[r²SCAN] calcite CaCO3: directionally averaged hole effective mass (harmonic mean) = 2.666 m_0
[PBE+rVV10L] Ti4CoAl7 (space group Imm2), -4.5% biaxial strain in the (001) plane, other dimensions held: density of electronic states g(E) within roughly 0.4 eV on either side of the Fermi level = 0.549 states/eV per atom